Computed values

* Cs₂As₃ (Fmmm, orthorhombic), substitutional Pb on the As site (site 2 of 2), 1/18 substitution: LDA (remark: doubtful: it includes the strain energy of another functional's geometry) energy of substitution 0.65 eV
* TiSn₂O₄ (P4₂/mbc, tetragonal), substitutional Rh on the Ti site, 1/4 substitution: r2SCAN+rVV10 energy of substitution 7.18 eV
* Cu₃MoSe₄ (P4̄3m, cubic), substitutional P on the Se site, 1/16 substitution: BEEF-vdW (remark: doubtful: it includes the strain energy of another functional's geometry) energy of substitution -0.18 eV
* TiZr2TaSe8 (C2/m), Te substituting for Se (site 1 of 4), 1 in 16: r2SCAN (remark: doubtful: it includes the strain energy of another functional's geometry) energy of substitution 0.65 eV
* PdPt₅Se₁₂ (C2/m, monoclinic), substitutional Br on the Se site (site 4 of 4), 1/24 substitution: vdW-DF (remark: doubtful: it includes the strain energy of another functional's geometry) energy of substitution -0.07 eV
* Ga5Al2PAs6 (I-4m2), Sb substituting for As (site 2 of 3), 1 in 12: HSE06 energy of substitution 0.69 eV
* thallium tetracyanoborate (C2/c, monoclinic), substitutional Ge on the C site, 1/16 substitution: PET-OMat-S (machine-learned potential) energy of substitution 2.43 eV
* niobium(II) oxide (Pm3̄m, cubic), substitutional Sc on the Nb site, 1/12 substitution: LDA (remark: doubtful: it includes the strain energy of another functional's geometry) energy of substitution -1.63 eV